r²SCAN+rVV10 run on Cs3Ag3Sb2 (R-3m) finished: electrons per atom (filled shells, Cs 5p) = 6.0, band centre from the valence band top (filled shells, Cs 5p) = -9.21 eV, electrons per atom (filled shells, Ag 4d) = 9.9, band centre from the valence band top (filled shells, Ag 4d) = -3.81 eV, electrons per atom (filled shells, Sb 5s) = 1.7, band centre from the valence band top (filled shells, Sb 5s) = -8.18 eV
r²SCAN+rVV10 shifted to the HSE06 gap run on C₃₀H₃₈S₁₂ (P-1) finished: computed onset above band gap = 0.17 eV, onset of direct absorption at 10 per μm = 2.97 eV, direct absorption at 589 nm = 0.00 per μm, efficiency of an ideal solar cell 0.5 μm thick by direct absorption = 11.6 %
r²SCAN+U run on MgAm₆WO₁₂ (R-3) finished: formation energy = -3.05 eV per atom
r²SCAN run on Cs₂Cu₂F₇ (C2/m) finished: mean Bader basin volume (Cs) = 33.4 Å³, mean Bader basin volume (Cu) = 8.6 Å³, mean Bader basin volume (F) = 14.7 Å³
r²SCAN+U run on NpO2Cl2 (Pnma) finished: mean Bader charge (Np) = 2.80 e, mean Bader charge (O) = -0.84 e, mean Bader charge (Cl) = -0.56 e
r²SCAN+rVV10 run on Na₂BaCaCl₆ (R3) finished: formation energy = -2.55 eV per atom
r²SCAN run on LaCuAg (C2/m) finished: permittivity at 633 nm (ε1) = -5.6, permittivity at 633 nm (ε2) = 12
r²SCAN+rVV10 run on InTi₅Te₈ (C2/m) finished: mean Bader basin volume (In) = 29.7 Å³, mean Bader basin volume (Ti) = 11.6 Å³, mean Bader basin volume (Te) = 34.8 Å³
r²SCAN run on SrLaZnIn (F-43m) finished: formation energy = -0.42 eV per atom
r²SCAN+U+rVV10 run on Mn₂ZrF₈·6H₂O (C2/c) finished: nearest neighbours (O–H) = 0.98 Å, nearest neighbours (H–F) = 1.63 Å, nearest neighbours (Zr–F) = 2.09 Å, nearest neighbours (Mn–O) = 2.11 Å
r²SCAN run on Y3Mg (Immm) finished: states at the Fermi level = 1.01 per eV per atom
r²SCAN+rVV10 run on Tl₂PaPuS₄ (P2/m) finished: mean Bader charge (Tl) = 0.57 e, mean Bader charge (Pa) = 2.10 e, mean Bader charge (Pu) = 1.66 e, mean Bader charge (S) = -1.23 e